Simulation summary

In-Ga-Zn oxide (amorphous, 2:3:1 metal atomic ratio), metal atom (of those within 4 Å) whose 1s level changes most at an O vacancy (charge +2); HSE06 on r²SCAN geometries (remark: such values missed their lab check; a learned potential made the glass; some sites include a lasting rearrangement of the glass); largest magnitude of the ⁷¹Ga quadrupole coupling constant C_Q over 18 sites where the metal is Ga 67.4 MHz; SD (1σ) of absolute ⁷¹Ga C_Q values (18 Ga sites) 16.2 MHz
In-Ga-Zn oxide (amorphous, 3:1:2 metal atomic ratio), metal with a share of the trapped electrons at interstitial H (charge -1; with two electrons trapped on metals); r²SCAN (remark: such values missed their lab check; a learned potential made the glass; most sites may ionize in a larger cell; some sites include a lasting rearrangement of the glass; most sites are probably less stable than at charge +1); absolute ⁷¹Ga C_Q (mean of 7 sites where that metal is Ga) 19.1 MHz; absolute ⁷¹Ga C_Q (lowest of 7 sites where that metal is Ga) 10.7 MHz; largest magnitude of the ⁷¹Ga quadrupole coupling constant C_Q over 7 sites where the metal is Ga 28.3 MHz; SD (1σ) of absolute ⁷¹Ga C_Q values (7 Ga sites) 6.5 MHz
amorphous In-Ga-Zn oxide (In:Ga:Zn = 4:1:1), nearest metal to an H on metal at an O vacancy holding one H (charge -1; with two electrons trapped on metals); LAK on r²SCAN geometries (remark: such values missed their lab check; a learned potential made the glass; most sites may ionize in a larger cell; some sites aren't minima in HSE06; most sites are probably less stable than at charge +1); absolute ⁷¹Ga C_Q (mean of 4 sites where that metal is Ga) 16.6 MHz; absolute ⁷¹Ga C_Q (lowest of 4 sites where that metal is Ga) 8.4 MHz; largest magnitude of the ⁷¹Ga quadrupole coupling constant C_Q over 4 sites where the metal is Ga 29.9 MHz; SD (1σ) of absolute ⁷¹Ga C_Q values (4 Ga sites) 10.1 MHz
amorphous Ga-Zn oxide (Ga:Zn = 1:5), nearest metal to an H on metal at an O vacancy holding two H (charge 0); HSE06 on r²SCAN geometries (remark: such values missed their lab check; a learned potential made the glass; most sites include a lasting rearrangement of the glass); largest magnitude of the ⁷¹Ga quadrupole coupling constant C_Q over 6 sites where the metal is Ga 23.4 MHz; SD (1σ) of absolute ⁷¹Ga C_Q values (6 Ga sites) 6.9 MHz